According to r²SCAN, a (110) surface slab of InPt₂Sc (thickness ~7 Å, Cd replacing the outermost In atoms) has a density of states within about 0.2 eV of the Fermi level of 0.329 states/eV per atom.
According to WC, FeCo4 in I4/m has a density of states within about 0.2 eV of the Fermi level of 1.148 states/eV per atom, a spin polarisation near the Fermi level of -75.46 % and a largest spin moment on one atom of 2.703 μB.